## MoSi2-type Au$_{2}$Al, Zn$_\text{Al}$, 1 in 16
r2SCAN+SOC results
density of states within about 0.4 eV of the Fermi level: 0.248 states/eV per atom

## tetragonal CaLa$_{3}$In$_{12}$ in P4/mmm, In$_\text{i}^{0}$, 32-atom cell
r2SCAN results
largest shift of a host atom: 1.188 Å

## trigonal PdNi$_{5}$ in P-3m1, (11-20) surface, 7.6 Å film
PBEsol results
net moment: 0.62 μB per atom

## tetragonal Zr$_{4}$Ti$_{4}$Cu$_{3}$Ag in I4mm
EAM (force field) results
remark: doubtful: it relaxed to a cell whose proportions differ from the given one's by over 8%
elastic Debye temperature: 274.5 K

## ordered PtS$_{0.5}$Se$_{1.5}$, Al$_\text{Pt}$ (next to 6 Se) in a sheet, 1 in 12
r2SCAN+rVV10 results
remark: doubtful
work function: 6.24 eV

## orthorhombic Ba$_{5}$ZnCd$_{5}$ in Amm2
PET-OMat-S (machine-learned potential) results
energy of formation: -0.25 eV per atom

## trigonal Pb$_{6}$S$_{3}$Se$_{2}$Te in P-3m1
HSE06 results
calculated widest gap near the Fermi level: 0.794 eV
calculated gap between filled and empty levels: 0.794 eV

## trigonal TeAs$_{2}$ in P-3m1, V$_\text{Te}^{0}$ (3-fold site), 63-atom cell
MS-B86bl results
calculated gap between filled and empty levels: 0.000 eV

## monoclinic Ga$_{2}$AlP$_{3}$ in Cc, (010) surface, 5.8 Å film
HSE06 results
ionization potential: 5.95 eV

## monoclinic HfTe$_{3}$ in P2$_{1}$/m, Sn$_\text{Hf}$, 25% Sn
HSE06 results
density of states within about 0.4 eV of the Fermi level: 0.367 states/eV per atom

## rhombohedral NaAcPo$_{2}$ in R-3m, (11-20) surface, 12.0 Å film
HSEsol results
remark: doubtful: it includes the strain energy of another functional's geometry
surface energy: 0.56 J/m²

## Ba3PtO4 in I4/mmm, Fe substituting for Pt, 1 in 4
PBEsol results
substitution energy: -0.20 eV

## tetragonal Mg$_{2}$TiO$_{4}$ in P4$_{1}$22
LC-ωPBE results
calculated widest gap near the Fermi level: 10.64 eV
calculated gap between filled and empty levels: 10.64 eV

## Fe2Zr2CSi2 in C2/m, (100) surface, 7.9 Å film
PBEsol results
mean distance to the nearest neighbour: 2.076 Å
distance between the film's outermost nuclei: 7.122 Å
shortest distance between two atoms: 1.728 Å

## orthorhombic ReFeP in Pnma, (010) surface, 3.7 Å film
LDA results
work function: 3.94 eV

## cubic Ni$_{2}$As in Fm-3m, (111) surface, 9.3 Å film
BLYP results
remark: doubtful: it includes the strain energy of another functional's geometry
surface energy: 0.62 J/m²

## tetragonal CaMg$_{6}$ZnO$_{8}$ in P4/mmm, V$_\text{Mg}^{0}$ (site 1 of 3), 32-atom cell
PBEsol results
remark: doubtful: the moment doesn't fit the electron count, so bands are partly filled on this k-mesh
net spin moment of the cell: 1.778 μB
largest spin moment on one atom: 0.193 μB

## monoclinic Au$_{2}$Ag$_{7}$Ga$_{2}$ in C2/m, (110) surface, 4.6 Å film
PET-OMAD-S (machine-learned potential) results
surface energy: 0.90 J/m²

## monoclinic In$_{2}$AlPAs$_{2}$ in Pm
PET-OMAD-S (machine-learned potential) results
energy of formation: -0.27 eV per atom

## trigonal RhTeBr in P3m1, two-dimensional crystal, 3 layers
LDA+SOC results
cleavage energy: 0.23 J/m²

## hexagonal Sc$_{4}$C$_{2}$SSe in P-6m2, (11-20) surface, 5.2 Å film
r2SCAN results
ionization potential: 4.17 eV

## tetragonal SrNiGeN in P4/nmm
r2SCAN results
remark: doubtful
density of states within about 0.2 eV of the Fermi level: 0.271 states/eV per atom

## hexagonal Sc$_{2}$NS in P6$_{3}$/mmc, (11-20) surface, 8.3 Å film
HSE06 results
density of states within about 0.2 eV of the Fermi level: 0.213 states/eV per atom

## tetragonal ordered ScTe$_{0.5}$Se$_{0.5}$ in P4/mmm
PBEsol results
volume: 22.2 Å³ per atom